Simulation summary

Within PBE+D3(BJ), ordered MoS₁.₂₅Se₀.₇₅ (space group Pm, #6) (under biaxial strain of -1.6% in the (001) plane) is found to have an energy relative to the unstrained cell of 8.060 meV/atom and a mean in-plane stress, positive in tension of -4.340 GPa.
BaSrTi2O6 (space group P4mm) was studied in rigid-ion Morse (force field) (remark: doubtful; without LO-TO splitting), where its highest zone-center phonon frequency equals 697 cm⁻¹.
PtNa₂ (space group P6₃/mmc, #194) (under biaxial strain of +1.5% in the (101̄0) plane) was studied in LDA, where its calculated band gap equals 0.00 eV.
Within PBEsol, AlGa₂N₃ (space group C2/c, #15) (at the lattice parameters of Sc₂AlN₃) (remark: doubtful) is found to have a hole mass (harmonic mean over directions) of 0.687 m_e.
TiPdNi2Si4 (space group Pm) (-3% biaxial strain in the (001) plane) was studied in r2SCAN, where its density of states within about 0.2 eV of the Fermi level equals 0.484 states/eV per atom.
Ti₃Bi₄O₁₂ (space group C2/m, #12) was studied in PBE0, where its calculated smallest direct gap equals 4.616 eV.
Within r2SCAN, NiCoLiF₆ (space group P4₂nm, #102) is found to have a net magnetic moment of 0.00 μB per atom.
Within PBEsol, SnAu₂Se₃ (space group Imm2, #44) is found to have a density of states within about 0.2 eV of the Fermi level of 0.238 states/eV per atom.